DFT results

According to r2SCAN molecular dynamics, one impact of a neutral 50 eV Ar atom on hydroxylated monoclinic HfO2(001), with 7.6 bridging OH per nm², after adding 7.6 HF per nm² (incident along the normal, aimed at a point 0.1 Å from the highest Hf atom, on a line that passes 0.70 Å from F at the top and 1.99 Å from H at the top, slab at 0 K, depths below the host's highest atom, negative above it) (remark: one trajectory, not a mean) has an instantaneous separation r between the projectile and its nearest neighbour at 26.4 fs of 1.86 Å, an instantaneous separation r between the projectile and its nearest neighbour at 41.7 fs of 2.16 Å, an instantaneous separation r between the projectile and its nearest neighbour at 66.4 fs of 2.28 Å, an instantaneous separation r between the projectile and its nearest neighbour at 91 fs of 2.35 Å, an instantaneous separation r between the projectile and its nearest neighbour at 112.7 fs of 3.26 Å and an instantaneous separation r between the projectile and its nearest neighbour at 134.3 fs of 3.15 Å. According to r2SCAN molecular dynamics, one impact of a neutral 25 eV Kr atom on fluorine-terminated silicon (100) in the 2×1 reconstruction (one F at each end of every dimer) (impinging along the normal, aimed 0.1 Å from the highest Si, with the line 0.59 Å from an F atom 1.5 Å over the top and 0.10 Å from an Si atom in the top level, surface at 0 K, depths below the host's highest atom (above it negative)) (remark: one trajectory, not a mean) has an instantaneous separation r between the projectile and its nearest neighbour at 1.3 fs of 3.36 Å, an instantaneous separation r between the projectile and its nearest neighbour at 9.8 fs of 2.72 Å, an instantaneous separation r between the projectile and its nearest neighbour at 18.5 fs of 2.13 Å, an instantaneous separation r between the projectile and its nearest neighbour at 27.9 fs of 1.80 Å, an instantaneous separation r between the projectile and its nearest neighbour at 40.4 fs of 2.37 Å and an instantaneous separation r between the projectile and its nearest neighbour at 54.2 fs of 2.36 Å. At the r2SCAN molecular dynamics level, one impact of a neutral 5 eV Cl atom on adsorbate-free TiN(100) (at normal incidence onto a 0 K slab, trajectory passing 1.08 Å from N at the top and 1.12 Å from Ti 0.2 Å lower, depths measured from the host's highest atom, positive downward, negative above) (remark: one trajectory, not a mean) shows an instantaneous separation r between the projectile and its nearest neighbour at 91.7 fs of 2.94 Å, an instantaneous separation r between the projectile and its nearest neighbour at 107.9 fs of 3.22 Å, an instantaneous separation r between the projectile and its nearest neighbour at 128.3 fs of 3.57 Å, an instantaneous separation r between the projectile and its nearest neighbour at 150.7 fs of 3.91 Å and an instantaneous separation r between the projectile and its nearest neighbour at 173.1 fs of 4.25 Å.